- Ta2NbGe3C6 [P3m1]: r2SCAN meta-GGA ρ 7.839 g/cm³, average nearest-neighbor distance 2.025 angstrom, unit cell dimension a 3.291 angstrom, lattice constant c 16.82 angstrom, Nb-site bond length averaged over the 4 nearest neighbours 2.079 angstrom
- TiSeS4 [P2/m]: HSE06+D3 ρ 3.454 g/cm³, average nearest-neighbor distance 2.421 angstrom, unit cell dimension a 5.850 angstrom, lattice constant b 3.447 angstrom, lattice constant c 6.081 angstrom, cell angle beta (conventional cell) 90.67 degrees
- VPt3 [Pm-3m]: DFT-LDA Debye temperature from elastic wave velocities 361.7 K
- K2SrPbI6 [Fm-3m], on the lattice of K2CaPbI6: MS-B86bl direction-averaged hole mass m_h (harmonic mean) 0.780 m0
- ordered InAs0.2Sb0.8 [R-3m]: DFT (PBEsol) formation energy from the elements 0.00 eV per atom
- scheelite-type ZrSiO4, at 16 GPa: MS-PBEl median of the energy distribution of optical transitions 10.15 eV
- Ca3Mg2Au2P4 [P-3m1]: GAM V/N 21.5 Å3/atom
- ordered CaMg0.5Hg0.5As2 [I-4m2]: DFT (PBEsol) formation energy from the elements -0.66 eV per atom